| compound | space group | case | theory | result |
|---|---|---|---|---|
| InAlTeO$_{6}$ | P321 | partner: Ag(001) | r2SCAN meta-GGA | W$_{adh}$ with Ag(001) (DFT, r²SCAN) 1.16 J/m^2; W$_{ad}$/W$_{coh}$ with Ag(001) (r2SCAN) 0.58; r2SCAN interface energy with Ag(001) 1.72 J/m^2 |
| Sr$_{2}$InSbO$_{6}$ | P2$_{1}$/c | partner: Ag(001) | r2SCAN meta-GGA | W$_{adh}$ with Ag(001) (DFT, r²SCAN) 0.89 J/m^2; W$_{ad}$/W$_{coh}$ with Ag(001) (r2SCAN) 0.44 |